{"formula": "wurtzite GaN", "case": "P substituting for N next to the Ga self-interstitial, charge +1, C1 symmetry", "xc": "PBEsol at r2SCAN's lattice", "mean separation of the defect's phosphorus atom from 5 neighbouring gallium atoms [Å]": 2.281}